Simulation summary

At the r2SCAN+rVV10 level, a free-standing (001) film of 4 cation layers cut from tetragonal (P42/nmc) Hf0.5Zr0.5O2 (indexed on a 3.6 × 3.6 × 5.2 Å cell, Hf and Zr in alternate planes, with 2 H2O taken up on each face per 26 Å² cell) (remark: this method missed its lab check; the bare film is only metastable; it may have no barrier to the lower form; only metastable) shows an energy change from the bare film (per H2O taken up, negative if favorable) of -1.350 eV. At the r2SCAN+rVV10 level, a free-standing (001) slab of tetragonal (P42/nmc) ZrO$_{2}$ with 6 cation layers (indexed on a 3.6 × 3.6 × 5.2 Å cell, with 1 HF taken up on each face per 26 Å² cell) (remark: not checked against measurements; the film left that phase as it relaxed, and what it became depends on the search; the bare film is only metastable) shows an energy change from the bare film (per HF taken up, negative if favorable) of -2.458 eV.